Computed values

## VCu2 in P6/mmm, No. 191, (10-11) surface, t_film = 10.0 Å
HSE06 results
DOS near EF (about ±0.2 eV): 0.272 states/eV per atom